Relaxed structures from a DFT study of interstitial Ge at the 90° Shockley partial in Ge (Fd-3m)

They can include metastable forms and reference structures, such as a clean host or a free molecule. Learned potentials proposed many of the starting structures, and made any amorphous part.

The defect in the dipole's cell (Ge577, charge -2), relaxed in r2SCAN:
577
Lattice="19.6666 -19.7399 -0.006 21.9507 19.7399 -0.0039 0 0 16.0607" pbc="T T T"
Ge 17.284 -16.026 0.02
Ge 17.181 -13.561 0.004
Ge 24.106 -13.563 0.033
Ge 19.493 -12.744 0.013
Ge 26.371 -12.695 0.038
Ge 12.458 -10.294 -0.002
Ge 26.33 -10.265 0.003
Ge 7.802 -6.958 0.028
Ge 10.132 -6.048 0.028
Ge 30.899 -3.961 0.007
Ge 39.573 -0.411 0.05
Ge 28.927 0.292 0.001
Ge 37.176 0.411 0.036
Ge 36.921 2.887 -0.004
Ge 34.34 6.945 -0.009
Ge 27.421 9.45 -0.002
Ge 29.764 10.277 0.002
Ge 15.823 12.724 -0.004
Ge 22.716 12.743 0.011
Ge 18.099 13.572 0.003
Ge 25.03 13.562 0.023
Ge 18 16.025 0.018
Ge 20.27 16.87 0.033
Ge 21.944 -16.858 0.055
Ge 10.121 -3.525 0.056
Ge 33.124 -3.067 0.15
Ge 5.283 -2.871 0.08
Ge 2.604 0.423 0.13
Ge 9.044 3.031 0.115
Ge 4.544 3.726 0.079
Ge 24.928 16.024 0.05
Ge 4.953 -0.41 0.226
Ge 9.496 0.653 0.535
Ge 32.427 -0.853 0.877
Ge 11.862 0.671 1.502
Ge 16.435 -0.415 1.8
Ge 13.724 -3.632 1.903
Ge 16.123 -2.864 1.916
Ge 30.15 -0.738 1.861
Ge 18.79 0.413 1.886
Ge 19.092 2.865 1.927
Ge 12.308 3.052 1.877
Ge 14.62 3.758 1.903
Ge 14.679 6.198 1.946
Ge 30.942 6.896 1.929
Ge 18.485 -16.851 2.029
Ge 13.649 -13.587 1.982
Ge 20.662 -13.569 2.025
Ge 15.981 -12.757 2.005
Ge 22.953 -12.742 2.034
Ge 15.964 -10.28 1.984
Ge 22.905 -10.291 2.005
Ge 29.773 -10.225 1.972
Ge 18.292 -9.46 1.99
Ge 25.191 -9.456 2.009
Ge 11.283 -9.432 2.004
Ge 32.082 -7.095 1.986
Ge 18.324 -6.994 1.963
Ge 25.194 -7.02 1.988
Ge 11.301 -6.922 2.025
Ge 34.37 -6.286 2.038
Ge 6.593 -6.15 2.039
Ge 20.651 -6.168 1.974
Ge 27.487 -6.233 1.982
Ge 13.657 -6.117 1.95
Ge 27.502 -3.811 1.985
Ge 20.756 -3.706 1.952
Ge 29.792 -3.123 1.997
Ge 23.083 -2.866 1.97
Ge 36.532 -2.912 2.04
Ge 23.319 -0.407 1.965
Ge 25.647 0.427 2.002
Ge 40.744 0.424 2.045
Ge 33.352 2.689 1.969
Ge 26.037 2.873 1.98
Ge 21.424 3.707 1.952
Ge 28.433 3.662 1.998
Ge 35.66 3.67 1.983
Ge 28.561 6.14 1.997
Ge 21.544 6.169 1.969
Ge 16.979 7.003 1.955
Ge 23.876 6.993 1.982
Ge 10.122 7.103 1.96
Ge 16.999 9.45 1.978
Ge 30.917 9.406 2.01
Ge 23.912 9.459 1.998
Ge 12.431 10.234 1.98
Ge 19.294 10.285 1.989
Ge 26.244 10.274 2.008
Ge 19.255 12.74 2.006
Ge 26.218 12.748 2.028
Ge 21.549 13.57 2.017
Ge 21.444 16.028 2.036
Ge 20.775 -16.024 2.052
Ge 34.321 -3.872 2.085
Ge 6.513 -3.675 2.075
Ge 8.83 -2.771 2.1
Ge 36.162 -0.463 2.111
Ge 1.477 -0.42 2.11
Ge 5.694 2.895 2.097
Ge 7.914 3.826 2.11
Ge 7.853 6.257 2.058
Ge 23.737 16.855 2.057
Ge 6.065 0.444 2.258
Ge 33.814 0.306 2.42
Ge 8.439 -0.327 2.465
Ge 12.924 -0.31 3.588
Ge 15.317 0.427 3.778
Ge 17.27 -3.702 3.933
Ge 12.555 -2.761 3.9
Ge 19.893 -0.42 3.916
Ge 26.863 -0.421 3.947
Ge 15.665 2.873 3.904
Ge 17.982 3.699 3.933
Ge 11.259 3.935 3.909
Ge 17.29 -16.019 4.026
Ge 17.189 -13.558 4.014
Ge 24.11 -13.559 4.048
Ge 19.499 -12.737 4.026
Ge 12.45 -10.294 4.01
Ge 19.462 -10.276 4.002
Ge 26.339 -10.256 4.02
Ge 14.788 -9.455 3.989
Ge 21.771 -9.449 4.008
Ge 28.629 -9.442 3.986
Ge 14.818 -6.97 3.963
Ge 21.797 -6.989 3.986
Ge 28.627 -7.024 3.99
Ge 7.798 -6.948 4.046
Ge 30.945 -6.32 3.991
Ge 17.169 -6.168 3.965
Ge 24.105 -6.151 3.994
Ge 10.13 -6.044 4.042
Ge 30.939 -3.921 3.995
Ge 24.2 -3.693 3.983
Ge 19.626 -2.877 3.955
Ge 26.512 -2.869 3.989
Ge 29.279 0.273 3.953
Ge 22.234 0.427 3.968
Ge 37.352 0.422 4.048
Ge 29.641 2.748 3.961
Ge 22.546 2.881 3.967
Ge 36.932 2.88 3.995
Ge 32.092 3.513 3.962
Ge 24.906 3.706 3.988
Ge 32.065 6.042 3.981
Ge 18.091 6.158 3.962
Ge 25.031 6.173 3.992
Ge 11.263 6.336 3.955
Ge 34.405 6.939 4.003
Ge 13.578 7.038 3.961
Ge 20.403 6.994 3.977
Ge 27.389 6.971 4.001
Ge 13.58 9.456 3.987
Ge 20.437 9.454 3.996
Ge 27.417 9.455 4.019
Ge 15.88 10.242 4.004
Ge 22.749 10.282 4.006
Ge 29.758 10.289 4.013
Ge 15.854 12.665 4.036
Ge 22.716 12.744 4.023
Ge 18.115 13.555 4.024
Ge 25.029 13.565 4.036
Ge 18.025 16.006 4.043
Ge 21.946 -16.856 4.067
Ge 26.375 -12.689 4.055
Ge 10.119 -3.522 4.072
Ge 33.184 -3.035 4.078
Ge 5.283 -2.87 4.092
Ge 39.684 -0.412 4.067
Ge 2.602 0.423 4.129
Ge 9.042 3.03 4.129
Ge 4.547 3.729 4.092
Ge 24.928 16.026 4.063
Ge 20.292 16.86 4.051
Ge 4.952 -0.409 4.231
Ge 32.805 -0.645 4.453
Ge 9.49 0.651 4.551
Ge 11.856 0.67 5.518
Ge 16.427 -0.414 5.817
Ge 13.721 -3.631 5.918
Ge 16.121 -2.864 5.932
Ge 30.528 -0.629 5.888
Ge 18.779 0.417 5.906
Ge 19.086 2.87 5.945
Ge 12.304 3.05 5.893
Ge 14.615 3.757 5.919
Ge 18.495 -16.844 6.041
Ge 13.685 -13.578 6.016
Ge 20.674 -13.556 6.039
Ge 16.007 -12.739 6.02
Ge 22.965 -12.725 6.049
Ge 15.974 -10.268 6.001
Ge 22.924 -10.269 6.019
Ge 29.778 -10.22 5.988
Ge 18.302 -9.451 6.005
Ge 11.288 -9.429 6.022
Ge 25.214 -9.423 6.023
Ge 32.086 -7.08 6.006
Ge 18.331 -6.987 5.979
Ge 25.237 -6.976 6.002
Ge 11.299 -6.918 6.038
Ge 34.374 -6.269 6.03
Ge 20.659 -6.161 5.988
Ge 27.537 -6.158 5.995
Ge 13.657 -6.117 5.965
Ge 20.766 -3.699 5.967
Ge 27.609 -3.714 5.995
Ge 29.935 -3.009 6.003
Ge 23.097 -2.858 5.986
Ge 36.541 -2.902 6.039
Ge 23.403 -0.407 5.954
Ge 25.776 0.407 5.976
Ge 33.421 2.775 5.987
Ge 26.081 2.861 5.979
Ge 28.495 3.612 5.987
Ge 21.42 3.71 5.971
Ge 35.727 3.69 6.012
Ge 28.554 6.104 6
Ge 14.678 6.197 5.964
Ge 21.541 6.172 5.986
Ge 30.914 6.911 6.001
Ge 16.983 6.988 5.98
Ge 23.873 6.997 5.998
Ge 10.124 7.106 5.976
Ge 17.01 9.427 6.008
Ge 30.918 9.424 6.019
Ge 23.908 9.463 6.015
Ge 12.434 10.245 5.996
Ge 19.298 10.279 6.009
Ge 26.239 10.28 6.024
Ge 19.264 12.733 6.028
Ge 26.214 12.754 6.045
Ge 21.557 13.566 6.036
Ge 20.783 -16.013 6.064
Ge 6.587 -6.141 6.055
Ge 34.317 -3.85 6.059
Ge 6.507 -3.668 6.092
Ge 8.826 -2.768 6.116
Ge 1.518 -0.416 6.133
Ge 36.33 -0.432 6.082
Ge 40.807 0.435 6.069
Ge 5.696 2.897 6.11
Ge 7.915 3.828 6.124
Ge 7.855 6.259 6.074
Ge 21.458 16.022 6.055
Ge 23.746 16.856 6.076
Ge 34.026 0.363 6.218
Ge 6.056 0.444 6.272
Ge 8.432 -0.326 6.481
Ge 12.917 -0.311 7.604
Ge 15.309 0.426 7.794
Ge 17.273 -3.698 7.946
Ge 12.551 -2.762 7.915
Ge 19.916 -0.417 7.913
Ge 22.27 0.424 7.948
Ge 15.661 2.872 7.919
Ge 11.258 3.937 7.926
Ge 17.315 -16.01 8.046
Ge 17.202 -13.549 8.032
Ge 19.511 -12.729 8.041
Ge 12.458 -10.282 8.028
Ge 19.471 -10.268 8.017
Ge 26.348 -10.244 8.034
Ge 14.795 -9.447 8.005
Ge 21.78 -9.439 8.022
Ge 28.635 -9.425 7.998
Ge 14.821 -6.963 7.978
Ge 21.81 -6.979 7.999
Ge 28.639 -7.003 8.002
Ge 30.951 -6.285 8.01
Ge 17.173 -6.163 7.979
Ge 24.12 -6.137 8.006
Ge 30.989 -3.879 8.02
Ge 24.232 -3.679 7.991
Ge 33.226 -2.973 8.039
Ge 19.631 -2.872 7.966
Ge 26.547 -2.831 7.998
Ge 32.709 -0.574 7.998
Ge 26.943 -0.39 7.983
Ge 29.425 0.276 8.001
Ge 29.677 2.761 7.998
Ge 22.564 2.88 7.971
Ge 36.968 2.88 8.025
Ge 32.115 3.535 7.976
Ge 17.977 3.699 7.954
Ge 24.93 3.701 7.985
Ge 32.089 6.052 8.011
Ge 18.091 6.157 7.989
Ge 25.032 6.169 8.001
Ge 11.264 6.339 7.971
Ge 13.578 7.043 7.976
Ge 20.402 6.995 7.995
Ge 27.39 6.962 8.008
Ge 34.421 6.956 8.021
Ge 27.417 9.45 8.026
Ge 13.58 9.463 8.002
Ge 20.437 9.454 8.017
Ge 15.879 10.256 8.014
Ge 22.748 10.282 8.026
Ge 29.754 10.293 8.027
Ge 15.851 12.684 8.038
Ge 22.717 12.744 8.045
Ge 18.117 13.562 8.035
Ge 18.026 16.013 8.049
Ge 21.954 -16.85 8.08
Ge 24.115 -13.552 8.063
Ge 26.38 -12.679 8.069
Ge 7.796 -6.944 8.056
Ge 10.128 -6.043 8.057
Ge 10.115 -3.521 8.086
Ge 5.282 -2.866 8.113
Ge 39.744 -0.408 8.084
Ge 37.436 0.429 8.063
Ge 9.04 3.032 8.146
Ge 4.553 3.734 8.106
Ge 25.028 13.567 8.057
Ge 24.928 16.028 8.084
Ge 20.298 16.861 8.063
Ge 2.611 0.428 8.162
Ge 4.956 -0.405 8.257
Ge 9.484 0.653 8.567
Ge 11.853 0.67 9.534
Ge 16.434 -0.414 9.823
Ge 34.017 0.358 9.79
Ge 13.722 -3.629 9.932
Ge 16.121 -2.863 9.944
Ge 18.79 0.413 9.905
Ge 12.304 3.05 9.908
Ge 14.616 3.758 9.934
Ge 13.69 -13.571 10.036
Ge 16.012 -12.734 10.035
Ge 15.978 -10.263 10.017
Ge 22.928 -10.265 10.034
Ge 29.779 -10.213 10
Ge 11.289 -9.422 10.039
Ge 18.305 -9.447 10.019
Ge 25.217 -9.418 10.037
Ge 32.085 -7.067 10.018
Ge 18.334 -6.984 9.991
Ge 25.24 -6.971 10.017
Ge 20.663 -6.158 9.999
Ge 27.539 -6.153 10.009
Ge 34.37 -6.246 10.031
Ge 13.658 -6.113 9.98
Ge 34.319 -3.824 10.037
Ge 20.773 -3.697 9.976
Ge 27.611 -3.708 10.007
Ge 29.933 -2.992 10.028
Ge 23.106 -2.857 9.991
Ge 36.545 -2.889 10.045
Ge 23.386 -0.404 9.96
Ge 36.323 -0.419 10.041
Ge 25.743 0.418 9.963
Ge 33.426 2.777 9.96
Ge 19.091 2.865 9.954
Ge 26.079 2.868 9.994
Ge 28.492 3.632 10.002
Ge 21.424 3.708 9.973
Ge 35.731 3.698 10.024
Ge 28.552 6.119 10.016
Ge 14.678 6.198 9.977
Ge 21.545 6.17 9.999
Ge 30.909 6.936 10.012
Ge 16.978 7.006 9.999
Ge 23.878 6.993 10.011
Ge 10.124 7.112 9.989
Ge 30.916 9.439 10.031
Ge 16.998 9.453 10.03
Ge 23.912 9.459 10.029
Ge 12.434 10.256 10.01
Ge 19.294 10.284 10.026
Ge 26.243 10.275 10.038
Ge 19.256 12.738 10.045
Ge 18.517 -16.84 10.057
Ge 20.799 -16.009 10.08
Ge 20.678 -13.552 10.056
Ge 22.969 -12.721 10.064
Ge 11.301 -6.914 10.053
Ge 6.589 -6.145 10.073
Ge 6.509 -3.67 10.108
Ge 8.827 -2.769 10.133
Ge 30.499 -0.605 10.134
Ge 40.806 0.437 10.111
Ge 5.693 2.899 10.129
Ge 7.913 3.83 10.141
Ge 7.855 6.263 10.089
Ge 26.217 12.749 10.059
Ge 21.551 13.569 10.056
Ge 21.448 16.026 10.077
Ge 23.74 16.857 10.096
Ge 1.515 -0.415 10.165
Ge 6.055 0.446 10.297
Ge 8.431 -0.325 10.501
Ge 32.784 -0.607 11.566
Ge 12.925 -0.311 11.617
Ge 15.32 0.426 11.806
Ge 12.555 -2.761 11.931
Ge 19.901 -0.42 11.923
Ge 15.666 2.872 11.932
Ge 32.091 3.571 11.936
Ge 11.259 3.939 11.94
Ge 17.2 -13.546 12.049
Ge 12.455 -10.282 12.045
Ge 19.468 -10.267 12.032
Ge 26.343 -10.248 12.049
Ge 14.794 -9.445 12.02
Ge 21.777 -9.442 12.036
Ge 28.632 -9.429 12.012
Ge 14.821 -6.963 11.992
Ge 21.803 -6.983 12.012
Ge 28.63 -7.009 12.017
Ge 30.945 -6.296 12.032
Ge 17.173 -6.164 11.993
Ge 24.11 -6.145 12.02
Ge 30.949 -3.891 12.039
Ge 17.272 -3.698 11.957
Ge 24.214 -3.688 12.006
Ge 33.178 -2.979 12.01
Ge 19.629 -2.875 11.974
Ge 26.53 -2.863 12.017
Ge 26.805 -0.41 11.995
Ge 29.173 0.328 11.993
Ge 22.244 0.426 11.952
Ge 29.634 2.777 12.029
Ge 22.551 2.88 11.98
Ge 36.981 2.898 12.029
Ge 17.984 3.697 11.963
Ge 24.91 3.703 11.992
Ge 32.065 6.08 12.022
Ge 18.093 6.156 11.997
Ge 25.035 6.169 12.016
Ge 11.265 6.34 11.984
Ge 13.579 7.044 11.989
Ge 20.405 6.994 12.008
Ge 27.394 6.965 12.031
Ge 34.416 6.956 12.038
Ge 13.58 9.463 12.013
Ge 20.437 9.455 12.031
Ge 27.42 9.451 12.042
Ge 15.864 10.293 12.039
Ge 22.75 10.281 12.039
Ge 21.947 -16.853 12.105
Ge 17.327 -16.008 12.051
Ge 24.112 -13.554 12.08
Ge 19.508 -12.729 12.057
Ge 26.377 -12.682 12.085
Ge 7.8 -6.95 12.072
Ge 10.131 -6.044 12.075
Ge 10.119 -3.521 12.102
Ge 5.282 -2.87 12.13
Ge 39.676 -0.405 12.1
Ge 37.343 0.435 12.087
Ge 4.548 3.732 12.127
Ge 29.759 10.286 12.054
Ge 15.821 12.736 12.071
Ge 22.716 12.743 12.06
Ge 18.104 13.569 12.052
Ge 25.029 13.564 12.071
Ge 18.007 16.018 12.064
Ge 24.927 16.026 12.1
Ge 20.279 16.867 12.083
Ge 2.602 0.425 12.193
Ge 9.042 3.031 12.161
Ge 4.951 -0.409 12.281
Ge 9.492 0.652 12.582
Ge 33.863 0.441 13.509
Ge 11.861 0.671 13.547
Ge 16.437 -0.415 13.841
Ge 33.52 2.872 13.825
Ge 13.725 -3.631 13.947
Ge 18.792 0.413 13.924
Ge 12.306 3.052 13.922
Ge 14.619 3.758 13.947
Ge 22.914 -10.278 14.05
Ge 15.984 -10.248 14.033
Ge 29.777 -10.217 14.014
Ge 18.308 -9.441 14.034
Ge 32.081 -7.081 14.032
Ge 18.333 -6.98 14.007
Ge 25.217 -6.992 14.032
Ge 20.657 -6.16 14.014
Ge 27.514 -6.184 14.027
Ge 13.658 -6.116 13.996
Ge 20.758 -3.7 13.989
Ge 27.585 -3.747 14.028
Ge 16.125 -2.864 13.96
Ge 23.083 -2.862 14.003
Ge 23.332 -0.406 13.972
Ge 36.141 -0.439 14.026
Ge 25.666 0.422 13.988
Ge 19.093 2.865 13.97
Ge 26.041 2.869 14.003
Ge 28.438 3.646 14.019
Ge 21.426 3.706 13.992
Ge 35.797 3.773 14.018
Ge 28.565 6.128 14.037
Ge 14.679 6.198 13.99
Ge 21.545 6.169 14.014
Ge 16.98 7.002 14.006
Ge 23.878 6.993 14.026
Ge 10.124 7.109 14.003
Ge 16.999 9.449 14.032
Ge 23.913 9.459 14.044
Ge 12.436 10.245 14.022
Ge 19.293 10.286 14.039
Ge 18.486 -16.847 14.081
Ge 20.776 -16.019 14.102
Ge 20.666 -13.562 14.072
Ge 13.694 -13.514 14.071
Ge 16.016 -12.712 14.051
Ge 22.957 -12.732 14.08
Ge 11.285 -9.431 14.059
Ge 25.203 -9.435 14.053
Ge 11.301 -6.921 14.068
Ge 6.593 -6.15 14.088
Ge 34.327 -6.159 14.067
Ge 6.513 -3.675 14.124
Ge 34.245 -3.695 14.1
Ge 29.898 -3.018 14.056
Ge 36.517 -2.883 14.061
Ge 8.83 -2.77 14.148
Ge 30.042 -0.58 14.085
Ge 40.744 0.428 14.131
Ge 5.696 2.897 14.145
Ge 7.855 6.26 14.103
Ge 30.946 6.888 14.1
Ge 30.921 9.401 14.051
Ge 26.245 10.274 14.053
Ge 19.253 12.743 14.058
Ge 26.218 12.748 14.074
Ge 21.548 13.571 14.068
Ge 21.442 16.029 14.089
Ge 23.735 16.855 14.11
Ge 1.476 -0.42 14.185
Ge 7.915 3.829 14.156
Ge 6.065 0.445 14.311
Ge 8.439 -0.327 14.515
Ge 32.031 0.435 15.019
Ge 12.926 -0.312 15.633
Ge 15.321 0.425 15.822
Ge 12.557 -2.763 15.945
Ge 19.901 -0.419 15.949
Ge 15.666 2.872 15.948
Ge 32.033 2.873 15.87
Ge 19.456 -10.282 16.048
Ge 28.618 -9.457 16.028
Ge 14.789 -9.444 16.036
Ge 14.824 -6.962 16.008
Ge 21.784 -6.999 16.029
Ge 28.605 -7.045 16.033
Ge 30.919 -6.352 16.037
Ge 17.174 -6.161 16.01
Ge 24.088 -6.168 16.037
Ge 17.274 -3.697 15.977
Ge 24.171 -3.715 16.018
Ge 19.63 -2.874 15.995
Ge 26.475 -2.909 16.029
Ge 26.632 -0.456 16.041
Ge 22.243 0.427 15.99
Ge 29.498 2.727 16.049
Ge 22.552 2.881 16.004
Ge 17.984 3.696 15.978
Ge 24.911 3.707 16.02
Ge 11.26 3.939 15.955
Ge 32.089 5.803 16.046
Ge 18.093 6.156 16.009
Ge 25.034 6.173 16.034
Ge 11.264 6.34 15.999
Ge 13.58 7.041 16.004
Ge 20.405 6.993 16.022
Ge 27.391 6.966 16.045
Ge 13.579 9.459 16.028
Ge 20.437 9.454 16.042
Ge 15.865 10.284 16.034
Ge 21.764 -9.458 16.053
Ge 22.75 10.28 16.052
